DFT results

1. Na2V2OSe2 in I4/mmm: r²SCAN+rVV10 formation energy from the elements -1.5 eV atom⁻¹